Simulation summary

Task: estimate the ωB97M-V//r2SCAN+rVV10 result for the reaction SiH2CH3* + H* → SiH2* + CH4(g) (elimination from an adsorbed fragment; the group's CH3 leaves with the other site's H) at neighbouring atoms of two dimers in one row (Ge-SiH2CH3 and Ge-H) on otherwise H-covered Si(001)-2×1 (2.36 nm² cell) (remark: not checked against measurements).
Answer: ΔE_rxn (separated products, best site found) 0.97 eV

Q: What does r2SCAN+rVV10 give for one H2O molecule in glassy TiO2 (energetically preferred site in one glass model, centered 2.31 Å from the nearest atom of the unperturbed network, closest approach H–O at 1.58 Å, guest at rest) (remark: a learned potential made the glass; for the intact gas, which may also react with the glass)?
A: The harmonic vibrational frequency of the guest's highest mode with the glass atoms frozen is 3620 1/cm, the 2nd highest harmonic normal-mode frequency of the gas species with the glass network fixed is 3030 1/cm, the guest harm. vib. freq. (3rd highest, glass fixed) is 1590 1/cm, the 4th highest harmonic eigenfrequency of the guest with the glass immobilised is 860 1/cm, the 5th highest harmonic eigenfrequency of the guest with the glass immobilised is 670 1/cm and the 6th highest harmonic eigenfrequency of the guest with the glass immobilised is 560 1/cm.

Task: estimate the CCSD(T)//ωB97X-D3(BJ) result for dissociative electron capture by CF3CHO in the gas phase giving CF3 + HCO⁻ (parent molecule: trifluoroacetaldehyde) (remark: not checked against measurements).
Answer: Eth (thermochemical, 0 K) 3.22 eV

Task: estimate the transition-state theory on ωB97M-V//r2SCAN+rVV10 result for the reaction OH* + CF3C2H4SH → C3H4F3S* + H2O on a-HfO2 (6.7 OH/nm²) (supercell area 1.19 nm², p_gas = 10 Pa) (remark: r2SCAN+rVV10 missed its lab check on sticking probabilities; one patch of a glass that a learned potential made; with estimated vibrations).
Answer: decadic logarithm of the rate coefficient in s⁻¹ for reaction out of the adsorbed state at 250 °C 11.7

Task: estimate the rev-vdW-DF2 result for Mo(C6H6)(CO)3* → Mo(C6H6)(CO)2* + CO* on Mo(110) (remark: this method missed its lab check; it probably has a faster way to split).
Answer: activation energy (Ea) relative to the adsorbed reactant state 0.48 eV and Ea,app (from the gas-phase reactant) -4.84 eV

Q: What does r2SCAN-D4//ωB97X-D3(BJ) give for the gas-phase dissociative electron attachment e⁻ + SiCl4(NHMe2) → SiCl3(NHMe2)⁻ (as loosely held pieces) + Cl (remark: not checked against measurements)?
A: The Eth (thermochemical, 0 K) is 1.60 eV.

Q: What does hybrid DFT (HSE06) give for silver substituting for gallium in β-gallia in No. 12 (most stable configuration of each charge state) (remark: not checked against measurements)?
A: The (0/+) donor level above the valence band is 1.04 eV, the dε(+1/0)/dP, referenced to the VBM is 15 meV/GPa and the pressure coefficient of the (+1/0) transition level relative to the conduction band, as depth below the CBM is 31 meV/GPa.

Q: What does DFT (PBEsol) give for W(110) under 1.5% of biaxial tension?
A: The work function φ is 4.86 eV.

Q: What does RPBE//rev-vdW-DF2 give for the reaction SiBrCH3* → SiCH3* + Br* on Si-terminated NbSi2(10-12) (remark: the saddle has no imaginary mode on a rigid slab; the surface itself rearranges)?
A: The activation energy (Ea) relative to the adsorbed reactant state is 0.21 eV.

Task: estimate the ωB97M-V/SMD//B3LYP-D4 result for the second intermediate in the aqueous cleavage of the Si-N bond of Si(OSiH3)3-NHSiH3 (a cluster model of silicon oxynitride) by OH⁻ (3 further explicit waters, etchant at 1 mol/L, associative path; at this point: adduct).
Answer: Si-N WBO (bond to leaving group) 0.40, IAO charge on the central Si atom 1.83 e and IAO charge on the leaving N -0.94 e

Q: What does a collision-limit estimate on PBE0-D3(BJ) give for the gas-phase reaction BBr3(OMe2) → BBr3 + Me2O (remark: not checked against measurements; at the collision or kT/h limit)?
A: The upper-limit estimate of log10(k∞ / s⁻¹) at T = 300 °C is 13.1.

Q: What does DFT-LDA give for zinc blende Al0.75Sc0.25N with Gd on 4.17% of the cation sites (stress-free, one quasi-random Al34Sc12Gd2N48 cell) (remark: not checked against measurements)?
A: The a-axis length is 4.494 Å.